First-principles data

Calculations on La4GeAsN (Cmcm) with r2SCAN+rVV10 yield an As quadrupolar coupling magnitude of 44.4 MHz, a position of the highest-frequency peak in the arsenic NQR spectrum of 23.3 MHz, an electric field gradient Vzz at N of 3.76 ×10²¹ V/m², a η of the EFG at N of 0.02, a N quadrupolar coupling magnitude of 1.86 MHz and a position of the highest-frequency peak in the nitrogen NQR spectrum of 1.40 MHz.
With DFT-r2SCAN, we obtain for LaCuSbO (P4/nmm) a heat of formation of -1.84 eV/atom.